First-principles data

compound	space group	system	theory	result
PtPdCs4H4	Cmmm	-	DFT-PBEsol	electron effective mass m* 0.38 m0
Cu3SrO4	Cmmm	-0.5% uniaxial strain along [010]	DFT-PBEsol	net magnetic moment μ 0.04 μ_B/atom
AlSrN	P4/nmm	-	HSE12s	compression modulus 72 GPa
RbK3Ge2As4	Cm	+2% uniaxial strain along [100]	MACE-MPA-0+D3(BJ) (machine-learned potential)	ΔE vs. the undeformed cell 1.214 meV/atom; tension-positive uniaxial stress 0.635 GPa